First-principles data

We ran HSE06 (partly with r2SCAN force constants) + T-matrix and Boltzmann transport on Se substituting for C in 4H-silicon carbide in P6_3mc, no. 186 (4H phase, 1×10^20 cm^-3 neutral defects on hexagonal C sites, average over crystal directions) (remark: the same calculation in r2SCAN missed its lab check; from a small supercell, whose images affect the defect strongly) and found that its lattice thermal conductivity at 300 K (free paths limited by boundaries to 20 nm) is 23.9 W/(m K), its lattice thermal conductivity at 300 K (free paths limited by boundaries to 100 nm) is 47.4 W/(m K) and its lattice thermal conductivity at 300 K (free paths limited by boundaries to 1000 nm) is 79.8 W/(m K). When Se substituting for N in wurtzite aluminum nitride (direction-averaged, q = -1, n_def = 1e20 cm⁻³, carrier-phonon scattering not included) is calculated with r2SCAN + T-matrix and Boltzmann transport (remark: this method missed its lab check on dopants that give free carriers), the lattice thermal conductivity at 300 K (with only the defect's mass change) is 161 W/(m K).